formula  space group  theory  result  lab value
Zn4SiTe6  C222  r²SCAN+rVV10  heat of formation -0.40 eV per atom  -
high-k/metal gate stack (TiC, 2.2 nm HfO2, 0.4 nm SiO2 IL) with 1 La at the cap plane, 3 atom(s) missing from the O plane, 4 missing from the contact plane and 1 N + 2 O present in the second plane  -  PBEsol interface lineup with HSE06 oxide band edges  Φm,eff 4.65 eV  -
CsIrSn  P4/nmm  PBE  computed band gap 0.00 eV  -
lanthanum scandium oxide  #74  r2SCAN  net spin moment 0.00 μ_B/atom  -
ordered In0.5Al0.5F2  #15  r²SCAN+rVV10  heat of formation -3.21 eV per atom  -
(001) CsRu2P2 surface  #139  r²SCAN+rVV10  specific surface energy 0.50 J/m²  -
indium monochloride  #194  r²SCAN+rVV10  heat of formation -0.82 eV per atom  InCl (P213): formation enthalpy -44.5 kcal/mol (298 K)
caesium aluminium molybdate  #164  DD-r²SCANH with spin-orbit coupling  DD-r2SCANH minimum direct gap minus fundamental gap 0.00 eV  -